Computed values

| Formula | Symmetry | System | Theory | Remark | Result |
|---|---|---|---|---|---|
| PbGe2SSe2 | Imm2 | under 4 GPa | DFT-HSE06 | - | computed smallest direct gap 0.253 eV; median energy of the optical transitions 2.627 eV |
| ZrTaTi2V2Ru2 | P-4m2 | - | DFT-PBEsol | - | energy of formation -0.25 eV/atom |
| Cd2SrN2 | P-3m1 | - | WC | - | volume 16.1 Å³/atom |
| ZnTi2N MAX phase | - | - | DFT (LDA) | - | volume 12.5 Å³/atom |
| Cu2SnO4 | C2/m | - | PBEsol+SOC | - | net moment 0.28 μB/atom |
| NiSrGe2 | Cmcm | - | DFT-PBEsol | - | density of states within about 0.2 eV of the Fermi level 0.514 states/eV per atom |
| Sc5Co4Si | P4/mmm | - | DFT-HSE06 | doubtful | spin polarisation near the Fermi level 0.74 % |
| CoHf2Si2 | C2/m | +3% (001) biaxial strain | DFT-r2SCAN | - | longest distance from Hf to its first shell of neighbours 3.459 Å; strain normal to the (001) plane -1.722 % |